| Compound | Symmetry | Case | Functional | Remark | Result | measured |
|---|---|---|---|---|---|---|
| H4CoO2Br2 | C2/m | - | HSE12s | - | calculated HOMO-LUMO energy gap ΔEHL 5.105 eV; maximum local spin moment 2.679 μB | - |
| rhombohedral Cd9SnSe8 | No. 160 | two widely spaced dopants | r2SCAN+D3(BJ)-ATM | - | total magnetization of the cell 4 μB; maximum local spin moment 0.463 μB | - |
| tetragonal MgCd5Te6 | No. 115 | neutral cadmium self-interstitial (Cd_i), relative to the pure elements, supercell of 24 atoms | HSE | doubtful: it includes the strain energy of another functional's geometry | formation enthalpy 2.1 eV | - |
| rhombohedral Ba6Ni5O15 | No. 155 | platinum on the nickel site (Pt_Ni) (site 2 of 3), site fraction 1/5 | AM05 | - | total magnetization of the cell 2 μB; maximum local spin moment 1.464 μB | - |
| A15 Nb3Au | - | zirconium on the gold site (Zr_Au), Zr doping level: 6.25% | HSE | - | D(E) averaged from about 0.4 eV below to about 0.4 eV above EF 0.955 states/eV per atom | - |
| Ru2IrCuAl2 | P4/mmm | - | BEEF-vdW | - | D(E) averaged from about 0.2 eV below to about 0.2 eV above EF 1.049 states/eV per atom; Hill-averaged shear modulus GH 104.4 GPa; Hill Young's modulus EH 267.6 GPa; elastic constant C11 306.5 GPa; elastic constant C12 157.2 GPa; elastic constant C13 156.8 GPa | - |
| rhombohedral TlAsTe2 | No. 160 | - | BEEF-vdW | - | effective mass of electrons 0.19 m0 | - |
| rhombohedral SrMgPd2 (11-20) | No. 166 | 9.0 Å thick film | HSE03 | - | workfunction 3.3 eV | - |
| tetragonal W5RuIr4 (110) | No. 123 | 7.8 Å thick film | GGA-PBEsol | - | workfunction 4.9 eV | - |
| monoclinic Ba3Sc2Bi4 | No. 12 | - | HSEsol | - | calculated minimum direct band gap 0.991 eV | - |
| AgGaS2 | Pna21 | - | LAK | doubtful: it includes the strain energy of another functional's geometry | ΔEf -0.7 eV/atom | AgGaS2 (I-42d): formation enthalpy -302.8 kJ/mol (298 K, EMF) |
| Pt2Ga2Al | P-3m1 | (10-10) surface, 11.0 Å film | GGA-PBEsol | - | surface energy per unit area 1.7 J m⁻² | - |